First-principles data

Cl in place of Cu at the Σ = 5 (310) symmetric tilt grain boundary (tilt axis [001]) in θ-CuAl$_{2}$, Γ = 1/0.91 atoms/nm² by RPBE (remark: not checked against measurements; the solute relaxes over 1 Å off that site) -> segregation energy at the most stable site, relative to a substitutional site in bulk CuAl$_{2}$ (negative = favorable segregation) -0.65 eV